First-principles data

When AlAgMg2S4 (I-42m) is calculated with v2-sregTM, the electron band mass is 0.26 m0.

We ran DFT (PBEsol) on MgCu2SiS4 (I-42m) (+0.75% biaxial strain in the (001) plane) and found that its min. optical phonon freq. at Γ (imag. as negative) is 83.00 cm⁻¹, its average high-frequency dielectric constant is 6.948, its long-wavelength refractive index n_∞ averaged over polarisation directions is 2.636 and its optical birefringence (extraordinary minus ordinary) is 0.070.

We ran r2SCAN meta-GGA on Mg3BaO4 (Cmmm) and found that its density is 4.616 g/cm3, its average nearest-neighbor distance is 2.219 Å, its lattice parameter a is 6.611 Å, its lattice parameter b is 9.272 Å, its lattice parameter c is 3.219 Å and its mean distance between the barium site and the 6 closest atoms is 2.508 Å.

When Nb4B2SnGe (P-6m2) is calculated with r²SCAN-L, the cell volume per atom is 15.8 Å3/atom.